compound; space group; case; method; result
GaIn₂P₂Sb; I4̄m2; -; PBEsol; "shear modulus (Hill average) 28.21 GPa; Young's modulus (Hill average) 73.20 GPa; elastic constant C11 103.8 GPa; elastic constant C12 30.75 GPa; elastic constant C13 46.75 GPa; elastic constant C33 85.47 GPa"
ordered Ge₀.₇₅Si₀.₂₅; I4̄2d; (110) facet, H-terminated 4.0 Å slab; HSE06; calculated band gap 2.79 eV